{"formula": "AlNi", "sg": "Pm-3m", "case": "Cr diffusion via vacancies, on the Ni sublattice, in a pair with one Ni vacancy", "xc": "PBEsol on r²SCAN geometries", "local magnetic moment on Cr in the transition state [Bohr magnetons]": 2.23}